Simulation summary

When the fourth transition state in the aqueous oxidation of the Ge-Si bond of Ge(OH)3-SiH3 (a cluster model of SiGe) by H2O2 (3 further explicit waters, etchant at 1 mol/L, multistep oxidation; at this point: Si-O breaks and H transfer) is calculated with ωB97M-V/SMD//B3LYP-D4, the intrinsic atomic orbital (IAO) charge on the Ge center is 0.86 e and the IAO-derived partial atomic charge on the Si being displaced is 1.03 e. When antipolar orthorhombic (Pbca) Hf0.5Zr0.5O2 with Bi on 18.8% of the cation sites and compensating vacancies on 4.69% of the O sites (stress-free, one quasi-random Hf13Zr13Bi6O61 cell) is calculated with r²SCAN+rVV10 (remark: not checked against measurements), the smallest pseudocubic lattice constant is 5.060 angstrom, the intermediate-length cell edge in the pseudocubic setting is 5.158 angstrom and the longest pseudocubic lattice parameter is 5.322 angstrom.